thermal ALD of NiSi2 on Si-terminated NiSi2(111) from NiCp(NO), then Si2H6, doses: 10 Pa for 2 s then 100 Pa for 10 s, with 5 s purges by a mean-field microkinetic model on RPBE//rev-vdW-DF2 (worse than guessing on published processes) (remark: this model missed its lab check; growth from the precursor alone may be false; the model has no sink for the precursor's carbon, so any that stays limits growth; saturation is unsure, as dense layers rebuild the surface; no growth of NiSi2, with solid Si3N4 favoured; that may be false, as this functional puts deposition too far uphill) -> net Ni GPC at 200 °C 0.00 atoms/nm², net Si GPC at 200 °C 0.00 atoms/nm², net Ni GPC at 300 °C 0.00 atoms/nm², net Si GPC at 300 °C 0.00 atoms/nm²
thermal ALD of NiSi on Ni/Si-terminated NiSi(111) from Ni(acac)2, then SiCl4, then H2, doses: 10 Pa for 2 s then 100 Pa for 10 s then 100 Pa for 10 s, with 5 s purges, acac: acetylacetonate by a mean-field microkinetic model on optB88-vdW//rev-vdW-DF2 (worse than guessing on published processes) (remark: this model missed its lab check; growth from the precursor alone may be false; the model has no sink for the precursor's carbon, so any that stays limits growth; saturation is unsure, as dense layers rebuild the surface; no growth of NiSi, with solid SiO2 favoured; that may be false, as this functional puts deposition too far uphill; not yet steady) -> net Ni GPC at 300 °C 0.012 atoms/nm², net Si GPC at 300 °C 0.0092 atoms/nm², net Ni GPC at 400 °C 0.039 atoms/nm², net Si GPC at 400 °C 0.039 atoms/nm²